DFT results

[r²SCAN-D4/SMD//B3LYP-D4 with no outer waters and a literature proton hydration energy] deprotonation of [Pt(OH)4(H2O)2] to [Pt(OH)5(H2O)]⁻ and H⁺ in aqueous solution (remark: the same calculation in ωB97M-V/SMD missed its lab check; the method's mean absolute error on like measurements is 4.0 log units): pKa value at 25 °C = 5.1
[r²SCAN-D4/SMD//B3LYP-D4 with 12 explicit outer waters] dissociation of [WO2(OH)2(H2O)2] into [WO3(OH)]⁻, H⁺ and 2 H2O in water (remark: the same calculation in ωB97M-V/SMD missed its lab check; the method's mean absolute error on like measurements is 2.6 log units): pKa value at 25 °C = 3.0
[ωB97M-V/SMD//B3LYP-D4 with no outer waters and a literature proton hydration energy] aqueous protolysis reaction [Ga(C2H8N2)(H2O)4]³⁺ ⇄ [Ga(C2H8N2)(OH)(H2O)3]²⁺ + H⁺, ligand, in any protonation state: ethylenediamine (remark: this method missed its lab check; the method's mean absolute error on like measurements is 4.1 log units): pKa value at 25 °C = -3.3, standard-state reaction Gibbs free energy (25 °C) = -18.7 kJ mol⁻¹
[PBE0-D3(BJ)/SMD//B3LYP-D4 with 12 explicit outer waters] loss of H⁺ from [Pd(NH2OH)(H2O)3]²⁺ to form [Pd(NH2OH)(OH)(H2O)2]⁺ in aqueous solution, ligand, in any protonation state: hydroxylamine (remark: the same calculation in ωB97M-V/SMD missed its lab check; the method's mean absolute error on like measurements is 2.2 log units; a structure keeps a stray imaginary mode): pKa value at 25 °C = 2.2